According to MS0, the (100) surface of Mg5Se4Te (I-4m2) (6.4 Å film) has a calculated band gap of 2.76 eV.
According to r²SCAN+D4, cadmium mercury zinc selenide (CdHg<sub>2</sub>Zn<sub>2</sub>Se<sub>5</sub>) (I-4m2, #119) has a calculated band gap of 0.47 eV.
According to DFT (LDA), Mn (P6/mmm) has a calculated band gap of 0.00 eV. In experiments on Mn (β, P4132), the band gap is 0 eV (metallic, no gap).
According to DFT-HSE06, the (001) surface of NbO2 (P21/c) (7.6 Å film) has a calculated band gap of 0.00 eV. In the lab, bulk NbO2 (I41/a) shows a band gap of 0.88 eV.
According to HISS, a (11-20) film of Mg4Pt2GaGe (about 11 Å thick (on the ordered crystal's own axes), with Hg for the outermost Mg) has a calculated band gap of 0.00 eV.
At the HISS level, the (100) facet of cadmium mercury telluride (CdHg<sub>4</sub>Te<sub>5</sub>) (Imm2, #44) (9.2 Å thick) (remark: doubtful: the cells may differ in a second way, such as a distortion that only some of them made, so their differences needn't come from the stated change) shows a calculated band gap of 1.67 eV. When bulk Hg0.8Cd0.2Te (alloy, F-43m) is measured, the band gap is 0.16 eV (298 K, optical absorption).
At the DFT-HSE06 level, the (010) facet of InSb<sub>2</sub>Se (P-1, #2) (14.0 Å thick) shows a calculated band gap of 1.22 eV.
At the DFT-HSE06 level, GeTe (P4/m) shows a calculated band gap of 0.00 eV. Experiment gives GeTe (amorphous) an optical gap of 0.5 eV (300 K, photon energy where absorption coefficient is 100 cm-1, optical absorption).
According to DFT-PBEsol, CaAu<sub>5</sub>Ga intermetallic (I-4m2, #119) has a calculated band gap of 0.00 eV.
According to HSE03, Pt2S3Se (Pm) has a calculated band gap of 0.69 eV.
According to DFT-PBEsol, Sr<sub>3</sub>Zn<sub>2</sub>Ga intermetallic (P-3m1, #164) has a calculated band gap of 0.00 eV.
At the DFT-r2SCAN level, Ti<sub>3</sub>FeRh<sub>2</sub> intermetallic (P4/mmm, #123) shows a calculated band gap of 0.00 eV.
At the PBEsol+DMFT level, the (101) facet of TiAu<sub>2</sub> intermetallic (I4/mmm, #139) (9.5 Å thick) shows a calculated band gap of 0.00 eV.
At the HSE06+D3(BJ) level, a sheet of HfZrTaS6 (Cm) (1 layer) shows a calculated band gap of 0.00 eV.
According to DFT-HSE06, the (111) facet of L12 Pt<sub>3</sub>Co (4.4 Å thick) has a calculated band gap of 0.00 eV.
According to PBEsol+DMFT, the (110) facet of zirconium molybdenum oxide (ZrMoO<sub>4</sub>) (I4<sub>1</sub>/amd, #141) (7.0 Å thick) has a calculated band gap of 1.35 eV.